Computed values

* C<sub>2</sub>MnW [Amm2]: revPBE computed band gap E<sub>g</sub> 0.00 eV
* ordered SnS<sub>1.5</sub>Se<sub>0.5</sub>, two-dimensional structure: HSE06 computed band gap E<sub>g</sub> 1.70 eV
* ScInGa2O6 [P-3m1]: LDA computed band gap E<sub>g</sub> 2.08 eV
* Cl<sub>6</sub>Cs<sub>2</sub>GaLi [R-3m], on the lattice of Cs2LiScCl6: HSE06 computed band gap E<sub>g</sub> 4.58 eV
* TiNiCuCd [P4mm], on the lattice of TiNiCuZn: PBE computed band gap E<sub>g</sub> 0.00 eV
* ordered NiGe<sub>0.5</sub>Si<sub>0.5</sub> [P2<sub>1</sub>/c]: LDA computed band gap E<sub>g</sub> 0.00 eV
* Mg3Zn5O8 [C2]: HSE06@PBE computed band gap E<sub>g</sub> 3.41 eV
* Cd3ZnS4 [Pm]: GLLB-SC computed band gap E<sub>g</sub> 2.51 eV
* HgPb<sub>2</sub>Se<sub>3</sub> [P-3m1]: PBE0@PBE computed band gap E<sub>g</sub> 1.06 eV
* gray antimony (Sb), +0.75% uniaxial strain along [0001]: PBE computed band gap E<sub>g</sub> 0.00 eV; vs expt.: unstrained Sb (amorphous): band gap = 0.1 eV
* ordered Ge<sub>0.5</sub>Si<sub>0.5</sub>O<sub>2</sub> [Pnc2]: GW (G₀W₀@PBE) computed band gap E<sub>g</sub> 5.86 eV
* AgGaMg<sub>2</sub>Se<sub>4</sub> [Pmn2<sub>1</sub>], +3.6% biaxial strain in the (010) plane: HSE06@PBE computed band gap E<sub>g</sub> 2.17 eV
* Al4Te2SeS [P3m1], on the lattice of Ga4Te2SeS: HSE06@PBE computed band gap E<sub>g</sub> 1.34 eV
* P<sub>4</sub>PdZn [Pc]: PBE computed band gap E<sub>g</sub> 0.51 eV
* AlB<sub>5</sub>P<sub>6</sub> [Cm]: GFN1-xTB (tight binding) computed band gap E<sub>g</sub> 0.88 eV
* InGaAlSb3 [P3m1]: PBE0 computed band gap E<sub>g</sub> 1.27 eV